DFT results

Compound & Space group & Functional & Particle elongation (Gibbs–Wulff construction) & Equilibrium morphology flatness & Dominant facet family's share of the equilibrium crystal shape (ECS) area [%] & Wulff-averaged surface energy [J/m2] & E$_f$ of a 5 nm nanoparticle [eV per atom] & Equilibrium morphology sphericity \\
\hline
Lu$_2$In & P6$_3$/mmc, hexagonal & r2SCAN+rVV10 & 1.06 & 1 & 49 & 1.281 & -0.164 & 0.94 \\
Hf$_5$GaSn$_3$ & P6$_3$/mcm, hexagonal & r²SCAN & 1.06 & 1 & 47.9 & 1.58 & -0.270 & 0.94 \\